Computed values

G0W0@ωB97X-D3(BJ)//ωB97X-D3(BJ) run on gaseous AsH2(SiMe3), name: (trimethylsilyl)arsine (remark: not checked against measurements) finished: BE of occupied level 11 (levels counted from the highest, degeneracies grouped) = 22.2 eV, BE of occupied level 12 (levels counted from the highest, degeneracies grouped) = 23.1 eV